Calculated properties

Cu2ZnSnO4 in P-3m1, -0.5% biaxial strain in the (0001) plane; rigid-ion Morse (force field); atomic volume 13 Å³/atom